DFT results

crystal & space group & case & theory & remark & result & observed \\
\hline
CuGa2AsS2 & I-4m2 & - & PBEsol & - & formation energy -0.48 eV/atom & - \\
Ge$_2$Si$_2$WZr & P4mm & - & PET-OMAD-S (machine-learned potential) & - & elastic stiffness constant C$_{44}$ 130.5 GPa; Poisson's ratio (Voigt–Reuss–Hill average) 0.230; polycrystalline longitudinal sound velocity 5.793 km s⁻¹; v$_t$ (polycrystal) 3.429 km s⁻¹; θ$_D$^el 454.0 K & - \\
Cd2HgS3 & P3m1 & - & r2SCAN & - & V/N 25.6 Å³/atom & - \\
Cu2CaGeTe4 & I-42m & -1.6% biaxial strain in the (100) plane & PET-OMat-S+D3(BJ) (machine-learned potential) & - & V/N 29.1 Å³/atom & - \\
ordered MnS$_{0.25}$Te$_{0.75}$ & R3m & - & PET-OMat-S (machine-learned potential) & not the ground state & formation energy -0.15 eV/atom & - \\
ordered Hg$_{0.25}$Zn$_{0.5}$Cd$_{0.25}$S$_{0.25}$Se$_{0.75}$ & Cm & (001)-plane biaxial strain: -0.75% & r2SCANh & - & theoretical minimum vertical band gap 1.315 eV & - \\
Al5Bi2AsSe3 & Pmm2 & - & HSE12s+SOC & - & orientationally averaged effective hole mass (harmonic average) 0.205 m0; ΔE$_{mix}$ vs. Pmm2 Al$_5$As$_3$Se$_3$ and Pmm2 Al$_5$Bi$_3$Se$_3$ 17.68 meV/atom & - \\
Al2In2PAsSb2 & Fmm2 & +1% uniaxial strain along [100] & r2SCAN+D3(BJ) & - & V/N 27.7 Å³/atom & - \\
HfSiW & Pnma & - & r2SCAN+SOC & - & formation energy -0.65 eV/atom & - \\
Ir2CoAl4 & R-3m & - & PBEsol & - & theoretical band gap 0.00 eV & - \\
Al$_3$O$_6$Sc & P-6m2 & - & SCAN+rVV10 & - & CBM effective mass 0.67 m0 & - \\
Ga$_2$MgS$_2$SeTe & P1 & - & SOGGA11-X & - & theoretical band gap 4.57 eV & - \\
CdZrSeO6 & P312 & - & LDA & without LO-TO splitting & maximum zone-center phonon frequency (no LO-TO splitting) 679 1/cm & - \\
ordered Zn$_{0.75}$Cd$_{0.25}$S$_{0.25}$Se$_{0.5}$Te$_{0.25}$ & Cm & - & r2SCAN & - & formation energy -0.76 eV/atom & - \\
AlCuInLiTe$_4$ & I-4 & - & optB88-vdW & - & CBM effective mass 0.15 m0 & - \\
PdTi & P4/nmm & - & HSE06 & - & formation energy -0.62 eV/atom & - \\
AgRbS & P6$_3$/mmc & - & PBEsol+D3(BJ) & - & lowest zone-center optical phonon frequency (negative if imaginary) 54.29 1/cm & - \\
P$_2$SrZn$_2$ & I4/mmm & - & TM & doubtful: the gap is so narrow that the bands may be inverted & CBM effective mass 0.29 m0 & - \\
CuPt$_8$ & I4/mmm & - & r2SCAN+D3(BJ)-ATM+SOC & - & density of states within about 0.2 eV of the Fermi energy 1.124 states/eV per atom & - \\
2H-I$_2$Pb & - & - & HSE06 & - & theoretical band gap 2.95 eV & band gap 2.55 eV (2H, single crystal, 4.5 K, extrapolated from n = 2, 3 exciton lines, E perpendicular to c, exciton series limit) \\
AuBa$_2$Sb & Fm-3m & (001)-plane biaxial strain: +4.5% & PBEsol & - & elastic strain energy 30.27 meV/atom; average in-plane stress (tensile positive) 3.187 GPa & - \\
A15 GeNb$_3$ & Pm-3n & +1.5% [001] uniaxial strain & HSE06 & - & density of states within about 0.2 eV of the Fermi energy 0.893 states/eV per atom & - \\
AuCs$_3$O & P6$_3$/mmc & - & DD-r2SCANH & - & theoretical band gap 3.21 eV & - \\
ordered AgGeSiAs$_{2.5}$P$_{0.5}$ & P1 & - & r2SCAN & - & density of states within about 0.4 eV of the Fermi energy 0.153 states/eV per atom; Voigt–Reuss–Hill shear modulus 29.55 GPa; isotropic Young's modulus in the Voigt–Reuss–Hill (VRH) scheme 77.72 GPa; ω$_{max}$(Γ) of the simulation cell 402.8 1/cm; ΔE$_{mix}$ vs. Cm AgGeSiP$_3$ and Cm AgGeSiAs$_3$ 6.230 meV/atom; Poisson's ratio (Voigt–Reuss–Hill average) 0.315 & - \\
AuCu$_2$Zn$_3$ & P4/mmm & - & LDA & - & density of states within about 0.2 eV of the Fermi energy 0.243 states/eV per atom & - \\
Cu$_4$In$_2$MgTi & P4/mmm & - & PET-OMat-S (machine-learned potential) & - & bulk modulus 94 GPa & - \\
CdZn2SSe2 & I-4m2 & - & r2SCAN & - & formation energy -0.83 eV/atom & - \\
CaPb2Br2Cl4 & Cm & - & vdW-DF-C09 & - & formation energy -1.91 eV/atom & - \\
BaCdLa$_2$O$_5$ & Immm & with the lattice vectors of BaMgLa$_2$O$_5$ & PBEsol & without LO-TO splitting & maximum zone-center phonon frequency (no LO-TO splitting) 942 1/cm & - \\
Se$_3$Te$_3$TiZr$_2$ & P3m1 & - & LDA & - & formation energy -1.10 eV/atom & - \\
Al$_5$Zn & P-1 & - & MACE-MPA-0 (machine-learned potential) & doubtful & bulk modulus 77 GPa & - \\
Al3B2NP4 & R3m & on the lattice of Ga3B2NP4 & PBEsol+D3(BJ) & - & theoretical minimum vertical band gap 0.147 eV & - \\